Q: What does transition-state theory on rev-vdW-DF2//r²SCAN+rVV10 (no better than guessing on published processes) give for the initial uptake of tetrakis(dimethylamido)hafnium after the inhibitor acetic acid (100 Pa; a layer with a one-molecule gap in each cell wherever it stays) on bare W(110) versus amorphous Si₃N₄ with 4.3 NH₂ and 4.3 NH per nm² (P_prec = 10 Pa) (remark: this method missed its lab check on sticking probabilities; first steps on ideal surfaces, not a film's selectivity; one patch of a glass that a learned potential made; the slab has a lower form; this approach missed its lab check on selectivity; uptake on Si3N4 may be too low; uptake on W(110) is rough)?
A: The log10 uptake rate on W(110) minus log10 uptake rate on Si₃N₄ at 150 °C is -18.8, the log10 uptake rate on W(110) minus log10 uptake rate on Si₃N₄ at 250 °C is -15.6 and the log10 uptake rate on W(110) minus log10 uptake rate on Si₃N₄ at 350 °C is -13.4.